crystal  space group  system  functional  result
potassium cyanide (KCN)  Pmmn, No. 59  (010)-oriented surface, KCN termination above KCN  r²SCAN  specific surface energy 0.13 J/m2
SrRu₂O₆ (strontium ruthenium oxide)  P6₃/mcm, No. 193  -  r²SCAN  E_f -1.66 eV atom⁻¹